Simulation summary

the bimolecular gas-phase exchange BCl(CH<sub>3</sub>)<sub>2</sub> + Al(CH<sub>3</sub>)<sub>3</sub> → B(CH<sub>3</sub>)<sub>3</sub> + Al(CH<sub>3</sub>)<sub>2</sub>Cl was studied in ωB97M-V//ωB97X-D3(BJ), where its Eckart κ(T) for the highest transition state at T = 100 °C equals 1, its Eckart κ(T) for the highest transition state at T = 200 °C equals 1, its Eckart κ(T) for the highest transition state at T = 300 °C equals 1 and its Eckart κ(T) for the highest transition state at T = 400 °C equals 1.

the gas-phase abstraction Ni(Me-amd)2 + CH3 → Ni(CH3NC(CH2)NCH3)(Me-amd) + CH4 (Me-amd: N,N'-dimethylacetamidinate) was studied in ωB97M-V//ωB97X-D3(BJ), where its Eckart κ(T) for the highest transition state at T = 100 °C equals 9.6, its Eckart κ(T) for the highest transition state at T = 200 °C equals 3.7, its Eckart κ(T) for the highest transition state at T = 300 °C equals 2.4 and its Eckart κ(T) for the highest transition state at T = 400 °C equals 1.9.

the gas-phase conversion of HfCl<sub>3</sub>F to HfCl<sub>2</sub>F<sub>2</sub> via protonolysis by HF with release of HCl was studied in ωB97M-V//ωB97X-D3(BJ), where its Eckart κ(T) for the highest transition state at T = 100 °C equals 1, its Eckart κ(T) for the highest transition state at T = 200 °C equals 1, its Eckart κ(T) for the highest transition state at T = 300 °C equals 1 and its Eckart κ(T) for the highest transition state at T = 400 °C equals 1.

the gas-phase protolysis Ta((CH3)3CN)(N(CH3)2)3 + (CH3)3CNH2 → Ta((CH3)3CNH)((CH3)3CN)(N(CH3)2)2 + HN(CH3)2 was studied in ωB97M-V//ωB97X-D3(BJ), where its Eckart κ(T) for the highest transition state at T = 100 °C equals 2.8, its Eckart κ(T) for the highest transition state at T = 200 °C equals 2, its Eckart κ(T) for the highest transition state at T = 300 °C equals 1.7 and its Eckart κ(T) for the highest transition state at T = 400 °C equals 1.5.

the bimolecular gas-phase exchange Ti(CH<sub>3</sub>)Cl<sub>3</sub> + Zn(C<sub>2</sub>H<sub>5</sub>)<sub>2</sub> → Ti(C<sub>2</sub>H<sub>5</sub>)(CH<sub>3</sub>)Cl<sub>2</sub> + Zn(C<sub>2</sub>H<sub>5</sub>)Cl was studied in ωB97M-V//ωB97X-D3(BJ), where its Eckart κ(T) for the highest transition state at T = 100 °C equals 1, its Eckart κ(T) for the highest transition state at T = 200 °C equals 1, its Eckart κ(T) for the highest transition state at T = 300 °C equals 1 and its Eckart κ(T) for the highest transition state at T = 400 °C equals 1.

the gas-phase abstraction SiH(CH3)3 + CF3 → Si(CH3)3 + CHF3 was studied in ωB97M-V//ωB97X-D3(BJ), where its Eckart κ(T) for the highest transition state at T = 100 °C equals 1.8, its Eckart κ(T) for the highest transition state at T = 200 °C equals 1.5, its Eckart κ(T) for the highest transition state at T = 300 °C equals 1.3 and its Eckart κ(T) for the highest transition state at T = 400 °C equals 1.2.

Within ωB97M-V//ωB97X-D3(BJ), the gas-phase protolysis Cu(P(CH3)3)Cp + N2H4 → Cu(P(CH3)3)(NH2NH) + CpH is found to have an Eckart κ(T) for the highest transition state at T = 100 °C of 1, an Eckart κ(T) for the highest transition state at T = 200 °C of 1, an Eckart κ(T) for the highest transition state at T = 300 °C of 1 and an Eckart κ(T) for the highest transition state at T = 400 °C of 1.

Within ωB97M-V//ωB97X-D3(BJ), the gas-phase conversion of SiF<sub>4</sub> to SiF<sub>3</sub>OCH<sub>2</sub>CH<sub>3</sub> via protonolysis by CH<sub>3</sub>CH<sub>2</sub>OH with release of HF is found to have an Eckart κ(T) for the highest transition state at T = 100 °C of 1.5, an Eckart κ(T) for the highest transition state at T = 200 °C of 1.3, an Eckart κ(T) for the highest transition state at T = 300 °C of 1.2 and an Eckart κ(T) for the highest transition state at T = 400 °C of 1.1.